crystal  symmetry  case  theory  remark  result
LaNiSi2  R-3m  (11-20) surface, 3.9 Å film  AM05  -  density of states within about 0.2 eV of the Fermi energy 0.887 states/eV per atom
Y4N3  I4/mmm  (100) surface, 7.3 Å film  HSEsol  -  density of states within about 0.2 eV of the Fermi energy 0.343 states/eV per atom
Ca2Mg4Zn  R-3m  -  PBEsol  -  density of states within about 0.2 eV of the Fermi energy 0.534 states/eV per atom; elastic tensor component C$_{11}$ 67.89 GPa; elastic tensor component C$_{12}$ 19.89 GPa; elastic tensor component C$_{13}$ 11.25 GPa; elastic tensor component C$_{33}$ 70.54 GPa; elastic tensor component C$_{44}$ 1.60 GPa
YCuBC (100) surface  P4/nmm  5.3 Å film  r2SCAN  -  density of states within about 0.2 eV of the Fermi energy 0.214 states/eV per atom
In$_{2}$Ga$_{2}$STe$_{3}$ (11$\bar{2}$0) surface  R3m  10.4 Å film  AM05  -  density of states within about 0.2 eV of the Fermi energy 0.245 states/eV per atom
RuNiCuAl2  I4mm  (100) surface, 8.9 Å film  PBEsol  -  density of states within about 0.2 eV of the Fermi energy 0.545 states/eV per atom
Ti$_{3}$VC$_{2}$N$_{2}$ (010) surface  Cm  7.4 Å film  WC  -  density of states within about 0.2 eV of the Fermi energy 0.453 states/eV per atom
Mn$_{5}$ZnGa$_{2}$ (100) surface  I4/mmm  9.4 Å film  HSE12  -  density of states within about 0.2 eV of the Fermi energy 0.315 states/eV per atom; degree of spin polarisation around E$_{F}$ -9.95 %; maximum spin magnetic moment on a single atom 4.099 Bohr magnetons
Au$_{4}$Cu (100) surface  I4/m  9.6 Å film  PBEsol  -  density of states within about 0.2 eV of the Fermi energy 0.304 states/eV per atom
Ca3AuSn3Ge2  P-62m  -  HISS  -  density of states within about 0.2 eV of the Fermi energy 0.311 states/eV per atom
Ca$_{3}$Cu$_{2}$O$_{5}$  Immm  -  r2SCAN+D4  -  density of states within about 0.2 eV of the Fermi energy 0.221 states/eV per atom
FeIr$_{2}$ (001) surface  C2/m  12.1 Å film  HSE06  not the ground state  density of states within about 0.2 eV of the Fermi energy 0.574 states/eV per atom; degree of spin polarisation around E$_{F}$ -4.19 %; maximum spin magnetic moment on a single atom 3.669 Bohr magnetons